Computed values

a-InGaZnO4 at a low density of 5.24 g/cm³, O atom (neighbours Zn at 1.92 Å (which has 3 O), Ga at 1.92 Å (4 O), Zn at 1.99 Å (4 O); 2.44 Å from the defect) at an O vacancy holding one H (charge +1; as H on metal; the missing O was bonded to 2 Ga and 1 Zn; nearest metals Ga at 1.8 Å, Ga at 2.1 Å, Zn at 2.7 Å, In at 3.6 Å and In at 3.9 Å)
functional: LAK on r2SCAN geometries
remark: such values missed their lab check; a learned potential made the glass
¹⁷O C_Q: 3.41 MHz
quadrupole asymmetry parameter η: 0.28